Task: estimate the BEEF-vdW result for tetragonal CoIrW2 [P4/mmm] (fixed W2IrRh cell).
Answer: ρλ perpendicular to the c-axis 7.822 10⁻¹⁶ Ω m² and ρ0λ along c 12.80 10⁻¹⁶ Ω m²

Q: What does r2SCAN meta-GGA give for rhombohedral CoAuS2 [R-3m]?
A: The lowest optical-branch frequency at the BZ center (negative for an imaginary mode) is 93.09 1/cm.